Simulation summary

Al3Ti (space group I4/mmm), isolated [110] nanowire with a diameter of 0.47 nm, made, D0_22, 6-atom repeat unit (Al4Ti2), T = 300 K, axial transport by PBEsol on rescaled r2SCAN geometries (remark: not checked against measurements; partly reconstructed from the ideal cut; gapped, so only thermal carriers conduct and the value is very unsure; another spin state competes) → G_ball 0.263 G₀, specific ballistic conductance G_b/A 0.118 ×10¹⁵ S/m², bulk-normalized ballistic conductance per area 0.241, bulk-normalized conductivity (CRTA, same τ as bulk) 0.0594, majority-spin ballistic conductance fraction G_maj/(G_maj + G_min) 38 %
otherwise clean GaSb(110), reaction H* + H* → H2(g) (recombinative desorption) at two top atoms that face each other across a trough (Ga-H and Sb-H), 1.58 nm² cell by RPBE//r2SCAN+rVV10 (remark: r2SCAN+rVV10 missed its lab check on barriers) → reaction barrier 0.54 eV, reverse activation energy from the adsorbed products 1.11 eV
amorphous mixed oxide of indium, gallium and zinc in the atomic proportions 1:4:1, In atom (bonded to 5 O and 1 H; to 6 O without the defect; 2.00 Å from the defect) at an O vacancy holding one H (charge -1; as H on metal; the missing O was bonded to 1 In, 1 Ga and 2 Zn; nearest metals Zn at 1.9 Å, Zn at 2.0 Å, Ga at 2.2 Å, In at 2.2 Å and Ga at 3.4 Å) by LAK on r2SCAN geometries (remark: such values missed their lab check, which had only other elements; a learned potential made the glass; metals trap two of the electrons, and in HSE06 such forms are almost never as stable as charge +1; includes a lasting rearrangement of the glass) → ¹¹⁵In NQCC (C_Q) 244 MHz
wurtzite GaN (space group P63mc), Cd on Ga's site next to Fe on Ga's site, charge -1, spin 5/2, about Cs symmetry, nucleus: Cd with 4 N at 2.17 to 2.19 Å, part of the defect, 3.19 Å from the atom with the most spin by HSE06 (remark: the isotropic part lacks core polarization) → Fermi contact coupling constant of ¹¹¹Cd -3.36 MHz, axial hyperfine parameter b of ¹¹¹Cd (defined by A∥ = a + 2b) -1.67 MHz
restructured C54 TiSi2(001) with 11.5 I nm⁻² adsorbed on the initially bare surface, reaction 1/2 I2(g) → I(surface), 1.57 nm² supercell by r2SCAN+rVV10 (remark: not checked against measurements; a rebuilt layer, which a real surface needn't reach) → mean reaction energy between zero coverage and this coverage -1.28 eV, ΔE_r averaged over the coverage interval starting at 7.7 nm⁻² and ending at this coverage -0.61 eV
a free-standing (101) film of 8 cation layers cut from polar orthorhombic (Pca21) ZrO2, polar axis c, with 3 × (O replaced by NH) on each face per 37 Å² cell by r2SCAN+rVV10 (remark: not checked against measurements; it may have no barrier to the lower form; sensitive to the arrangement of H; only metastable) → E_vac(P+ face) − E_vac(P− face) -1.54 eV
gas-phase proton-transfer reaction InCl3 + CH3CH2OH → In(CH3CH2O)Cl2 + HCl by collision-limit rate theory on ωB97M-V//ωB97X-D3(BJ) (remark: this method missed its lab check on rates; no saddle was found, and the real rate may be far lower) → upper limit to log₁₀ k at 100 °C (high-pressure limit, k in cm³ molecule⁻¹ s⁻¹) -20.6, upper limit to log₁₀ k at 200 °C (high-pressure limit, k in cm³ molecule⁻¹ s⁻¹) -18.4, upper limit to log₁₀ k at 300 °C (high-pressure limit, k in cm³ molecule⁻¹ s⁻¹) -16.9, upper limit to log₁₀ k at 400 °C (high-pressure limit, k in cm³ molecule⁻¹ s⁻¹) -15.9
aqueous [In(C10H13N2O8)(H2O)], capped trigonal prismatic, singlet, ligand bound by 2 amine N and 4 carboxyl O, protonated at carboxyl O; ligand, in any protonation state: ethylenediaminetetraacetate by ωB97M-V/SMD//B3LYP-D4 with 12 explicit outer waters → summed IAO partial charge of the outer waters 0.05 e
GaAlAs2 (P-4m2) with Se on 6.25% of the As sites (1.4×10²¹ cm⁻³), ordered alloy, periodic array of neutral dopants, at the undoped r2SCAN lattice, no spin-orbit coupling by HSE06 on r2SCAN geometries (remark: this method missed its lab check) → calculated carrier-induced bandgap shift at matched electron density (undoped host, uniform neutralising background) -0.018 eV
coherently strained Al0.25Ga0.75N on GaN(0001), Ga atom (bonded to 3 N at 1.95 to 2.00 Å; 1.9 Å from the defect's centre; 4.1 Å into the GaN from the interface at the N face (000-1) of GaN) at an N vacancy (charge 0; spin moment 1 μB; 3.6 Å into the GaN from the interface at the N face (000-1) of GaN) in a stack by PBEsol ΔSCF on HSE06 geometries (remark: atoms' shifts narrowly missed their lab check; one small model of the interface; the alloy is an ordered stand-in) → initial-state term of ΔE_B(Ga 2p) relative to the same atom in the defect-free model 0.37 eV
C2H4* on Ir(100) by RPBE//rev-vdW-DF2 (remark: the same calculation in rev-vdW-DF2 missed its lab check) → adsorption energy E_ads (negative = bound) -0.92 eV, ΔE_form (ref. CH4(g) and H2(g)) 1.51 eV
Hf2Si2O5N2 (amorphous), reaction Hf-N + HCl → Hf-Cl + H-N of one molecule with one Hf-N bond, scissile bond 2.01 Å, one site picked for a low-lying TS, Hf reaction center bound to 3 O and 2 N, departing N bound to 4 Hf at 96°, 103° and 151° from the scissile bond by PBE0-D3(BJ) on r2SCAN+rVV10 geometries (remark: a learned potential made the glass; the molecule falls apart with no barrier; the attacked bond doesn't fully break) → calculated cell bandgap at the Γ point after the reaction 4.65 eV